DFT results

Fr2AsOF5 (I4mm, tetragonal), uniaxially strained by -0.8% along [110]; HSE06 (remark: doubtful); directional harmonic mean hole mass ⟨1/mh*⟩⁻¹ 2.820 m_0
W2Ru4IrPt intermetallic (C2, monoclinic), Amm2-ordered; PBEsol; cell volume per atom 14 Å^3/atom
Bi2OS2 (P4/nmm, tetragonal); MACE-MPA-0+D3(BJ) (machine-learned potential); GH 29.53 GPa; Hill Young's modulus EH 78.30 GPa; C11 137.6 GPa; C12 86.85 GPa; C13 39.28 GPa; C33 97.72 GPa
MoPt4Ni3 intermetallic (I4/mmm, tetragonal); PET-OMat-S (machine-learned potential); enthalpy of formation -0.2 eV/atom
yttrium cobalt phosphide YCo2P2 (I4/mmm, tetragonal); r²SCAN-L; average DOS within approximately ±0.2 eV of the Fermi level 0.376 states/eV per atom; spin polarisation of the electronic states near the Fermi level 6.04 %; highest spin moment of any atom 0.683 Bohr magnetons
Pb3Se2Te (P2/m, monoclinic); PBEsol; enthalpy of formation -0.5 eV/atom
Sb4Al3PAs6 (R3m, rhombohedral); SevenNet-0 (machine-learned potential) (remark: doubtful: it relaxed to a cell whose proportions differ from the given one's by over 8%; without LO-TO splitting); highest phonon wavenumber at q = 0 (without LO–TO splitting) 400 cm-1
strontium lutetium indium telluride Sr2LuInTe4 (P2/m, monoclinic); PBEsol; lowest zone-center optical phonon frequency (negative if imaginary) 38.86 cm-1
beryllium zinc sulfide BeZn6S7 (R3m, rhombohedral); HSE06; calculated min. direct gap 3.614 eV; median of the energy distribution of optical transitions 7.670 eV
SnVMoS6 (P3m1), at 2 GPa; WC; net spin moment 0.1 μB per atom
Ti3Ni3GeSi2 (Imm2); r2SCAN; strong-absorption onset (α = 10 μm⁻¹) 1.594 eV; reflectivity at 589 nm 53.92 %; refractive index at a wavelength of 589 nm 5.167; imaginary part of the refractive index at 589 nm 2.611; refractive index at a wavelength of 193 nm 1.643; imaginary part of the refractive index at 193 nm 2.315
rubidium tellurate (I4/mmm, tetragonal); HSE12; CBM effective mass 0.70 m_0